Calculated properties

r2SCAN molecular dynamics run on Si₀.₅Ge₀.₅(100)-2×1 passivated with one hydrogen atom per dimer atom, recoil ejection of GeH from the surface, kick 25° from the outward normal at a random open azimuth to the group GeH as a whole, which has 2 Ge-Ge and 1 Ge-Si bonds to the surface and whose Ge lies 1.45 Å below the highest atom, 1.22 nm² cell at 0 K, one trajectory after a recoil of 8.49 eV finished: ΔE_pot at 12.76 fs = 1.02 eV, ΔE_pot at 25.32 fs = 2.75 eV, ΔE_pot at 42.85 fs = 4.26 eV, ΔE_pot at 62.13 fs = 4.57 eV, ΔE_pot at 87.62 fs = 5.85 eV, ΔE_pot at 119.79 fs = 6.49 eV